With GGA-PBE, we obtain for O5TaV (space group I4mm, no. 107) a theoretical lowest direct bandgap of 0.172 eV.